First-principles data

GaAlP₂ (space group P3m1), on the lattice of GaAlAs2 by PBE → arithmetic mean of the Voigt and Reuss shear moduli 42.53 GPa, Young's modulus E in the Hill approximation 96.06 GPa, c11 104.8 GPa, c12 17.27 GPa, c13 7.47 GPa
Al7P4As3 (space group R3m) by PET-OMat-S (machine-learned potential) → arithmetic mean of the Voigt and Reuss shear moduli 43.27 GPa, Young's modulus E in the Hill approximation 108.8 GPa, c11 140.6 GPa, c12 46.01 GPa, c13 37.64 GPa, c33 150.3 GPa
Mg₁₀TlIn (space group C2) by PET-MAD-S 1.6 (machine-learned potential) → arithmetic mean of the Voigt and Reuss shear moduli 18.22 GPa, Young's modulus E in the Hill approximation 47.52 GPa, Poisson's ratio (Voigt–Reuss–Hill average) 0.304, longitudinal wave speed cL in a polycrystal 4.341 km s⁻¹, shear sound speed (polycrystalline) 2.305 km s⁻¹, Debye temperature ΘD from the average sound velocity 270.9 K
MnFeC₂O₆ (space group R3̄) by PET-OMat-S (machine-learned potential) → arithmetic mean of the Voigt and Reuss shear moduli 47.48 GPa, Young's modulus E in the Hill approximation 123.1 GPa, c11 202.8 GPa, c12 77.61 GPa, c13 60.97 GPa, c33 128.9 GPa